Computed values

BaSbSr (No. 129) by r2SCAN+rVV10 → plasma frequency 0.53 eV, rms Fermi velocity 2.13 ×10⁵ m/s, resistivity times mean free path 425 ×10⁻¹⁶ Ω m², lowest plasma frequency 0.36 eV, highest plasma frequency 0.60 eV, resistivity times mean free path along best axis 371 ×10⁻¹⁶ Ω m²
ordered CdSiAs1.5P0.5 (No. 5) by r2SCAN shifted to the HSE06 gap → calculated onset above band gap 0.28 eV, onset of direct absorption at 10 per μm 2.63 eV, direct absorption at 589 nm 1.7 per μm, efficiency of an ideal solar cell 0.5 μm thick by direct absorption 21.3 %
InPaRu (No. 12) by r2SCAN meta-GGA → nearest neighbours (Pa–Ru) 2.29 Å, nearest neighbours (Ru–In) 2.75 Å
AgKO (No. 139) by r2SCAN meta-GGA → energy above hull 0.0 meV/atom, cohesive energy 3.07 eV/atom, density 4.11 g/cm³; vs experiment: AgKO (tetragonal, I-4): density = 4.04 g/cm³ (X-ray density)
TiAl3-type Pd3Tl by r2SCAN meta-GGA → elastic constant (C11) 193 GPa, elastic constant (C12) 114 GPa, elastic constant (C13) 140 GPa, elastic constant (C33) 176 GPa, elastic constant (C44) 67.0 GPa, elastic constant (C66) 44.2 GPa
BiCsSe4Sn (No. 11) by r2SCAN+rVV10 → mean Bader basin volume (Cs) 40.0 Å³, mean Bader basin volume (Bi) 24.5 Å³, mean Bader basin volume (Sn) 19.4 Å³, mean Bader basin volume (Se) 37.4 Å³
CaGa6Mg6 (No. 71) by r2SCAN meta-GGA → energy of formation -0.18 eV/atom
Ag2CeK2Se4 (No. 12) by r2SCAN+rVV10 shifted to the HSE06 gap → calculated onset above band gap 0.32 eV, onset of direct absorption at 10 per μm 2.01 eV, direct absorption at 589 nm 14 per μm, efficiency of an ideal solar cell 0.5 μm thick by direct absorption 20.4 %
K2O6PuTl (No. 225) by r2SCAN meta-GGA → energy above hull 9 meV/atom, cohesive energy 4.33 eV/atom, density 6.82 g/cm³, formation energy with spin-orbit coupling -1.970 eV/atom
HfV3C2As2 (P3m1) by r2SCAN meta-GGA → interband ε2 (0.5 eV) 46, interband ε2 (0.75 eV) 48, interband ε2 (1 eV) 43, interband ε2 (1.25 eV) 39, interband ε2 (1.5 eV) 32, interband ε2 (2 eV) 18
CoGeNiO4 (No. 74) by r2SCAN+U → electron density of states mass 0.35 m_e, effective density of conduction states at 300 K 5.3e+18 per cm³, distance to the next conduction band of its spin 0.68 eV, hole mass 6.9 m_e, hole density of states mass 5.3 m_e, effective density of valence states at 300 K 3.1e+20 per cm³
ordered LaPd2Ge1.5Si0.5 (No. 115) by r2SCAN meta-GGA → nearest neighbours (Pd–Ge) 2.49 Å, nearest neighbours (Pd–Si) 2.49 Å, nearest neighbours (La–Ge) 3.29 Å
Br6CdHf (No. 163) by r2SCAN+rVV10 shifted to the HSE06 gap → onset of direct absorption at 1 per μm 4.05 eV, calculated onset above band gap 0.03 eV, onset of direct absorption at 10 per μm 4.21 eV, direct absorption at 589 nm 0.00 per μm, efficiency of an ideal solar cell 0.5 μm thick by direct absorption 0.0 %
Ba3CdPtO6 (R-3c) by HSE06 hybrid DFT → calculated band gap 3.78 eV
La3Fe (Cmcm) by r2SCAN meta-GGA → mean Bader charge (La) 0.51 e, mean Bader charge (Fe) -1.53 e
Ag2Cs2Po4Zr (No. 21) by r2SCAN+rVV10 shifted to the HSE06 gap → calculated onset above band gap 0.51 eV, onset of direct absorption at 10 per μm 2.49 eV, direct absorption at 589 nm 0.73 per μm, efficiency of an ideal solar cell 0.5 μm thick by direct absorption 16.0 %
MnIn2TeO8 (Cmmm) by HSE06 hybrid DFT → calculated least direct gap 2.62 eV, calculated band gap with spin-orbit coupling 2.55 eV
BeGeN2 (No. 33) by r2SCAN meta-GGA → gap slope with pressure 31.0 meV/GPa, calculated gap slope with log volume -6.47 eV, calculated least direct gap slope with log volume -6.47 eV, hydrostatic bulk modulus 209 GPa
AsCl2Pu2 (No. 164) by r2SCAN+rVV10 → nearest neighbours (Pu–Cl) 2.85 Å, nearest neighbours (Pu–As) 2.96 Å
RbLuP2S6 (P-1) by r2SCAN meta-GGA → electron density of states mass 3.0 m_e, effective density of conduction states at 300 K 1.3e+20 per cm³, distance to the next conduction band 0.15 eV, hole mass 2.2 m_e, hole density of states mass 3.8 m_e, effective density of valence states at 300 K 1.8e+20 per cm³
ordered TiGa0.5Al0.5 (No. 123) by r2SCAN meta-GGA → elastic constant (C11) 218 GPa, elastic constant (C12) 68.6 GPa, elastic constant (C13) 89.4 GPa, elastic constant (C33) 194 GPa, elastic constant (C44) 120 GPa, elastic constant (C66) 53.6 GPa
Cu3SbSe4 (No. 121) by r2SCAN meta-GGA → plasma frequency 1.78 eV, rms Fermi velocity 3.37 ×10⁵ m/s, resistivity times mean free path 54.7 ×10⁻¹⁶ Ω m², lowest plasma frequency 1.49 eV, highest plasma frequency 1.91 eV, resistivity times mean free path along best axis 48.5 ×10⁻¹⁶ Ω m²
Sc4ZrNi5 (P4/mmm) by r2SCAN meta-GGA → electrons per atom (filled shells, Sc 3d) 1.9, band centre from the Fermi level (filled shells, Sc 3d) -2.21 eV, electrons per atom (filled shells, Zr 4d) 3.2, band centre from the Fermi level (filled shells, Zr 4d) -2.76 eV, electrons per atom (filled shells, Ni 3d) 8.9, band centre from the Fermi level (filled shells, Ni 3d) -2.17 eV
LuNi4P2 (No. 136) by r2SCAN meta-GGA → unscreened plasma energy of free electrons 2.89 eV, least unscreened plasma energy over polarisations 2.66 eV, plasmonic quality −ε1/ε2 at 633 nm 0.27, sunlight absorbed by an opaque piece 42 %, daylight through a 10 nm film 36 %, mean interband ε2 from 800 to 2500 nm 42